First-principles data

amorphous In-Zn oxide (In:Zn = 5:1), In atom (with a share of the trapped electrons; neighbours O at 2.13, 2.22, 2.25 and 2.27 Å; nearest metal In at 3.02 Å; 1.81 Å from the defect) at an O vacancy (charge 0; the missing O was bonded to 3 In; nearest metals In at 1.8 Å, In at 1.9 Å, In at 2.2 Å, Zn at 3.4 Å and Zn at 3.5 Å) by LAK on r2SCAN geometries (remark: such values missed their lab check, which had only other elements; a learned potential made the glass; it may ionize in a larger cell; includes a lasting rearrangement of the glass) -> ¹¹⁵In C_Q -158 MHz, EFG asymmetry parameter η 0.26